1. Hf3S5Se [Cm], two-dimensional crystal, 1 layer thick: optB88-vdW (remark: doubtful: it includes the strain energy of another functional's geometry) ΔHf -1.68 eV atom⁻¹
2. molybdomenite (PbSeO3): SevenNet-0 (machine-learned potential) (remark: doubtful: it includes the strain energy of another functional's geometry) ΔHf -1.08 eV atom⁻¹; vs experiment: formation enthalpy -537.6 kJ/mol (monoclinic, 298 K)
3. Sn3Te2 [P21/m]: DFT-PBEsol (remark: doubtful: it includes the strain energy of another functional's geometry) ΔHf -0.08 eV atom⁻¹
4. Mg2Zn2SSeTe2 [Pm]: RPBE (remark: doubtful: it includes the strain energy of another functional's geometry) ΔHf -0.79 eV atom⁻¹
5. cubic double perovskite Cs2AgInBr6: SevenNet-l3i5 (machine-learned potential) ΔHf -1.25 eV atom⁻¹
6. 1T-SnSe2 [P-3m1], sheet, 1 layer: PBE+D3(BJ) ΔHf -0.27 eV atom⁻¹
7. CuAlHfTiO6 [R3]: MACE-MPA-0 (machine-learned potential) ΔHf -2.79 eV atom⁻¹
8. WMoSe2Te2 [P-6m2]: PW91 (remark: doubtful: it includes the strain energy of another functional's geometry) ΔHf -0.35 eV atom⁻¹
9. MoWTe4 [C2/m]: PET-OMAD-S (machine-learned potential) (remark: doubtful: it includes the strain energy of another functional's geometry) ΔHf -0.15 eV atom⁻¹
10. CdZnCl2Br2 [Cm], sheet, 1 layer: r2SCAN+D3(BJ) ΔHf -1.22 eV atom⁻¹
11. CdGa2O4 spinel: DFT-PBEsol ΔHf -1.74 eV atom⁻¹; vs experiment: formation enthalpy -1355 kJ/mol (298 K)
12. SiS2, two-dimensional crystal: DFT-PBEsol (remark: doubtful: it includes the strain energy of another functional's geometry) ΔHf -0.67 eV atom⁻¹